Calculated properties

monoclinic PtNiS4 in P2/m, #10, absolute temperature 600 K by r²SCAN+rVV10 => median mean free path of heat-carrying phonons 77 nm, median phonon group velocity (heat-carrying modes) 3.2 km s⁻¹, median τ of heat-carrying phonons 21 ps
hexagonal AlTe in P6_3/mmc, #194 by r²SCAN+SOC (remark: The undoped crystal's own electrons and holes change the coefficient by 10 μV/K or more up to 10¹⁸ per cm³ at 900 K, and the second set's often at heavier doping and lower temperature too. Those values hang on the gap, and on giving electrons and holes the same relaxation time. r2SCAN usually makes a gap too narrow. HSE06 gives these bands a gap of 1.38 eV) => ratio of a-axis electrical conductivity to relaxation time at 600 K without doping 0.00020 ×10¹⁸ per Ω m s, ratio of a-axis electrical conductivity to relaxation time at 900 K without doping 0.012 ×10¹⁸ per Ω m s, intrinsic c-axis conductivity normalised by the relaxation time τ at 600 K 0.00040 ×10¹⁸ per Ω m s, intrinsic c-axis conductivity normalised by the relaxation time τ at 900 K 0.021 ×10¹⁸ per Ω m s
rhombohedral Y2SrBa3Sb2O12 in R3, #146 by HSE06 => electronic contribution to the dielectric constant 3.75, real part of the refractive index 1.94, birefringence magnitude 0.010, below-gap reflectance 0.102, optical polarizability 33.7 Å³ per formula unit
trigonal Ba3P6O6N8 in P-3, #147, mobile holes (h⁺) by HSE06+SOC => thermopower at 600 K for a doping level of 1e+18 cm⁻³ 658 uV/K, thermopower at 600 K for a doping level of 1e+19 cm⁻³ 460 uV/K, thermopower at 600 K for a doping level of 1e+20 cm⁻³ 262 uV/K, thermopower at 600 K for a doping level of 1e+21 cm⁻³ 76 uV/K
cubic HfTe3O8 in Ia-3, #206 by HSE06 => electronic contribution to the dielectric constant 4.04, real part of the refractive index 2.01, birefringence magnitude 0.000, below-gap reflectance 0.113, optical polarizability 22.0 Å³ per formula unit
cubic NiBiSe in P2_13, #198 by PBEsol+SOC => Tc assuming an effective Coulomb repulsion μ* of 0.10 0.11 K, Tc assuming an effective Coulomb repulsion μ* of 0.16 0.00 K
triclinic MgMo2O10P2 in P-1, #2, absolute temperature 300 K by r²SCAN+U => κL along a 4.9 W/mK, κL along b 8.5 W/mK, c-axis lattice thermal conductivity 5.3 W/mK
monoclinic TiNa2OS2 in P2_1/c, #14 by HSE06 => electronic contribution to the dielectric constant 3.75, real part of the refractive index 1.94, birefringence magnitude 0.136, below-gap reflectance 0.102, optical polarizability 14.0 Å³ per formula unit
orthorhombic Sr3BCNCl2 in Pnma, #62, absolute temperature 600 K by r²SCAN => median mean free path of heat-carrying phonons 2.7 nm, median phonon group velocity (heat-carrying modes) 2.0 km s⁻¹, median τ of heat-carrying phonons 1.5 ps
hexagonal CuNd3SiS7 in P6_3, #173 by r²SCAN (remark: signs depend on the cell's orientation) => piezoelectric constant d14 -1.9 pC/N, piezoelectric constant d15 -6.2 pC/N, piezoelectric constant d31 -5.9 pC/N, piezoelectric constant d33 11.7 pC/N
rhombohedral Sn2Li5 in R-3m, #166 by r²SCAN => vibrational contribution to the free energy at 50 K 42 meV atom⁻¹, vibrational contribution to the free energy at 100 K 39 meV atom⁻¹, vibrational contribution to the free energy at 200 K 24 meV atom⁻¹, vibrational contribution to the free energy at 298 K -1 meV atom⁻¹, vibrational contribution to the free energy at 600 K -118 meV atom⁻¹, vibrational contribution to the free energy at 1000 K -331 meV atom⁻¹
cubic AuAg3Se2 in I4_132, #214 by r²SCAN => explicit (electron-phonon) part of the temperature derivative of the energy gap at 300 K -0.17 meV/K, constant-volume zero-point band-gap renormalisation -30 meV, phonon-induced band gap shift at 300 K (fixed lattice, including zero-point motion) -69 meV
trigonal Cr2PdSrO8 in P-3, #147 by r²SCAN and HSE06 (remark: has imaginary modes) => electronic contribution to the dielectric constant 4.44, real part of the refractive index 2.11, birefringence magnitude 0.187, below-gap reflectance 0.127, optical polarizability 22.2 Å³ per formula unit, highest polar LO phonon frequency 1002 cm-1
cubic BN in F-43m, #216, absolute temperature 300 K by r²SCAN => 3rd-order/2nd-order force ratio in percent for thermal displacements with classical statistics 7, percentage of the inverse lifetime of heat-carrying phonons due to four-phonon collisions 1, coherence contribution to lattice thermal conductivity in percent 0.00
orthorhombic AgLaBaSe2S in Cmcm, #63, absolute temperature 300 K by r²SCAN+rVV10 => κL 2.0 W/mK, κL (isotopically pure) 2.0 W/mK, lattice thermal conductivity at a crystallite size of 100 nm 1.4 W/mK, lattice contribution to the thermal diffusivity 1.4 mm²/s, constant-volume heat capacity 1.46 MJ/(m³ K), heat-capacity-weighted phonon–phonon linewidth in per cent of frequency 2.0
Bi2TiO5 in Cmc21, holes by r²SCAN+SOC => highest power factor normalised by the relaxation time at 300 K 7.8 ×10¹⁰ W/(m K² s), highest power factor normalised by the relaxation time at 600 K 17 ×10¹⁰ W/(m K² s), highest power factor normalised by the relaxation time at 900 K 20 ×10¹⁰ W/(m K² s)
MgCdSn2P4 in I-4, electrons by HSE06+SOC => thermopower at 600 K for a doping level of 1e+18 cm⁻³ -329 uV/K, thermopower at 600 K for a doping level of 1e+19 cm⁻³ -152 uV/K, thermopower at 600 K for a doping level of 1e+20 cm⁻³ -78 uV/K
monoclinic Cu2Sr2S3 in C2/m, #12, electron carriers by r²SCAN+SOC (remark: The undoped crystal's own electrons and holes change the coefficient by 10 μV/K or more up to 10¹⁸ per cm³ at 900 K, and the second set's often at heavier doping and lower temperature too. Those values hang on the gap, and on giving electrons and holes the same relaxation time. r2SCAN usually makes a gap too narrow. HSE06 gives these bands a gap of 1.84 eV) => thermopower at 600 K for a doping level of 1e+18 cm⁻³ -564 uV/K, thermopower at 600 K for a doping level of 1e+19 cm⁻³ -368 uV/K, thermopower at 600 K for a doping level of 1e+20 cm⁻³ -182 uV/K, thermopower at 600 K for a doping level of 1e+21 cm⁻³ -46 uV/K
CaCTeO5 in Pbca, at 600 K by r²SCAN => κL 1.1 W/mK, κL (isotopically pure) 1.1 W/mK, lattice thermal conductivity at a crystallite size of 100 nm 1.1 W/mK, lattice contribution to the thermal diffusivity 0.40 mm²/s, constant-volume heat capacity 2.80 MJ/(m³ K), heat-capacity-weighted phonon–phonon linewidth in per cent of frequency 6.4
chalcopyrite GaLiTe2 by r²SCAN and r²SCAN+rVV10 => highest polar LO phonon frequency 345 cm-1
tetragonal Ni4TiHf2Sb4 in I-42m, #121, electron carriers by HSE06+SOC => highest power factor normalised by the relaxation time at 300 K 12 ×10¹⁰ W/(m K² s), highest power factor normalised by the relaxation time at 600 K 37 ×10¹⁰ W/(m K² s), highest power factor normalised by the relaxation time at 900 K 68 ×10¹⁰ W/(m K² s)
chalcopyrite AlCuS2 in I-42d, #122 by r²SCAN => highest lattice vibrational frequency 492 cm-1, ωLO,max at Γ 492 cm-1, centroid of the phonon DOS 252 cm-1, first-moment Debye temperature 484 K, widest gap in the phonon density of states 60 cm-1, ZPE 46.9 meV atom⁻¹
triclinic Fe11O12 in P-1, #2 by r²SCAN+U => vibrational contribution to the free energy at 50 K 56 meV atom⁻¹, vibrational contribution to the free energy at 100 K 54 meV atom⁻¹, vibrational contribution to the free energy at 200 K 45 meV atom⁻¹, vibrational contribution to the free energy at 298 K 28 meV atom⁻¹, vibrational contribution to the free energy at 600 K -64 meV atom⁻¹, vibrational contribution to the free energy at 1000 K -243 meV atom⁻¹
monoclinic HgAg4Ge2S7 in Cc, #9, mobile holes (h⁺) by HSE06+SOC => highest power factor normalised by the relaxation time at 300 K 7.0 ×10¹⁰ W/(m K² s), highest power factor normalised by the relaxation time at 600 K 9.7 ×10¹⁰ W/(m K² s), highest power factor normalised by the relaxation time at 900 K 10 ×10¹⁰ W/(m K² s)